Computed values

With r²SCAN, we obtain for trigonal CsRhSe2 (space group P-3m1, No. 164) an enthalpy of formation of -0.82 eV per atom.

Calculations on tetragonal BeCu2Cl4 (space group I-42m, No. 121) with r²SCAN yield an enthalpy of formation of -1.02 eV per atom.

With r2SCAN+rVV10, we obtain for monoclinic Co6Al7Ga (space group Pm, No. 6) (remark: doubtful: it includes the strain energy of another functional's geometry) an enthalpy of formation of -0.38 eV per atom.

Calculations on Ga4BP4Sb (space group R3m) with MACE-MPA-0 (machine-learned potential) yield an enthalpy of formation of -0.13 eV per atom.